Q: What does HSE06 give for the Mg-Cu pair (Mg(Hf)–Cu(i)) in monoclinic hafnium oxide (P21/c) (charge +2, spin 1/2, about C1 symmetry, nucleus: O with 2 Hf at 2.12 to 2.17 Å and 1 Mg at 2.15 Å, with the most spin)?
A: The PAW-sphere p spin population of the atom is 0.646 electrons.

Q: What does HSE06 give for a Pd atom occupying a Zr lattice site in monoclinic zirconia (P21/c) (charge -1, spin 1/2, about C1 symmetry, nucleus: O with 3 Zr at 2.15 to 2.36 Å and 1 Pd at 2.19 Å, 2.19 Å from the atom with the most spin)?
A: The PAW-sphere p spin population of the atom is 0.010 electrons.

Q: What does HSE06 give for the Ca-Cl pair (Ca(Ga)–Cl(O)) in β-gallium oxide (charge +2, spin 1, on the Ga site with 4 O at a mean 1.84 Å and the O site with 3 Ga at a mean 1.91 Å, about C1 symmetry, nucleus: O with 2 Ga at 1.85 to 1.90 Å and 1 Ca at 2.15 Å, 3.83 Å from the atom with the most spin)?
A: The PAW-sphere p spin population of the atom is 0.373 electrons.

Q: What does HSE06 give for a vanadium atom occupying an Al lattice site in corundum (alumina) (charge 0, spin 1, about C3 symmetry, nucleus: O with 3 Al at 1.84 to 1.97 Å and 1 V at 1.95 Å, 1.95 Å from the atom with the most spin, mean of 3 alike)?
A: The PAW-sphere p spin population of the atom is 0.005 electrons.

Task: estimate the HSE06 result for Ga on Al's site next to Zn on Al's site in wurtzite AlN (P63mc) (charge 0, spin 1/2, about Cs symmetry, nucleus: N with 3 Al at 1.90 Å and 1 Zn at 2.21 Å, with the most spin).
Answer: PAW-sphere p spin population of the atom 0.404 electrons

Task: estimate the HSE06 result for the In-vacancy pair (In(Ga)–V(N)) in gallium nitride (charge 0, spin 1/2, about Cs symmetry, nucleus: N with 4 Ga at 1.94 to 1.95 Å, 5.05 Å from the atom with the most spin, mean of 2 alike).
Answer: PAW-sphere p spin population of the atom 0.025 electrons